Computed values

Q: What does r²SCAN+rVV10 give for CdMnIn4Se8 in P-4?
A: The energy separation to the next valence band of the same spin is 0.00 eV.

Q: What does r²SCAN+U give for CaVAs2O7 in P21/c?
A: The energy separation to the next valence band of the same spin is 0.00 eV.

Task: estimate the r²SCAN+U result for MgFe4(PO4)4 in P-1.
Answer: energy separation to the next valence band of the same spin 1.28 eV

Task: estimate the r2SCAN meta-GGA result for LaScIrO6 in P-31c.
Answer: energy separation to the next valence band of the same spin 0.04 eV

Q: What does r2SCAN meta-GGA give for K3PdIn2O6 in C2/m?
A: The energy separation to the next valence band of the same spin is 0.78 eV.

Q: What does r²SCAN+rVV10 give for LiCa2PuTe4 in P2/m?
A: The energy separation to the next valence band of the same spin is 0.15 eV.

Q: What does r²SCAN+U give for Sr2BiCoO6 in I4/m?
A: The energy separation to the next valence band of the same spin is 0.21 eV.

Q: What does r²SCAN+U+rVV10 give for Cs2Ag2MnCl6 in C2/m?
A: The energy separation to the next valence band of the same spin is 0.19 eV.

Q: What does r²SCAN+U give for MgTi2O4 in Imma?
A: The energy separation to the next valence band of the same spin is 0.26 eV.

Q: What does r²SCAN+rVV10 give for Tl3Pb2USe6 in C2/m?
A: The energy separation to the next valence band of the same spin is 0.00 eV.

Task: estimate the r²SCAN+rVV10 result for Sr2MnAs2 in Ibam.
Answer: energy separation to the next valence band of the same spin 0.01 eV

Q: What does r2SCAN meta-GGA give for Li2AgGeF8 in Cmmm?
A: The energy separation to the next valence band of the same spin is 0.33 eV.

Task: estimate the r²SCAN+rVV10 result for Ag2Bi2NpS6 in C2/m.
Answer: energy separation to the next valence band of the same spin 0.40 eV

Task: estimate the r2SCAN meta-GGA result for tetragonal SrCuO2.
Answer: energy separation to the next valence band of the same spin 0.98 eV

Task: estimate the r²SCAN+U result for Sc2TiVO6 in R3.
Answer: energy separation to the next valence band of the same spin 0.02 eV

Task: estimate the r²SCAN+U result for Sr2ZrWO6 in P-1.
Answer: energy separation to the next valence band of the same spin 0.02 eV

Task: estimate the r²SCAN+U result for Rb2TlFeF6 in P2_1/c.
Answer: energy separation to the next valence band of the same spin 0.00 eV

Task: estimate the r²SCAN+U+rVV10 result for Cs2CrVBr6 in C2/m.
Answer: energy separation to the next valence band of the same spin 0.28 eV

Q: What does r²SCAN+rVV10 give for RbTlTcBr6 in C2/c?
A: The energy separation to the next valence band of the same spin is 0.00 eV.

Q: What does r²SCAN+U give for Rb2MnU3O12 in R-3m?
A: The energy separation to the next valence band of the same spin is 0.00 eV.

Task: estimate the r2SCAN meta-GGA result for Pu(NO2)3 in R3m.
Answer: energy separation to the next valence band of the same spin 0.15 eV

Task: estimate the r²SCAN+rVV10 result for AuSe2Br6 in P-1.
Answer: energy separation to the next valence band of the same spin 1.12 eV

Q: What does r²SCAN+U give for La2MgFeO6 in C2/m?
A: The energy separation to the next valence band of the same spin is 0.52 eV.

Q: What does r²SCAN+rVV10 give for Cr2Te2Se in R-3m?
A: The energy separation to the next valence band of the same spin is 0.02 eV.